First-principles data

We ran r2SCAN+rVV10 on the reaction C4H11O3Si* → C4H9* + H2O3Si* at a full inhibitor layer of butyltrihydroxysilane (bound by Si(nBu)(OH)3 → SiC4H11O3* + ½ H2; 5.4 per nm²) on bare Cu(111) slab (1.48 nm² supercell) (remark: the reference surface relaxed to a lower form) and found that its Bader charge of the reacting Cu atom at the transition state is 0.06 e, its Bader charge of the reacting Si atom at the transition state is 2.98 e and its Bader charge of the reacting C atom at the transition state is -0.15 e.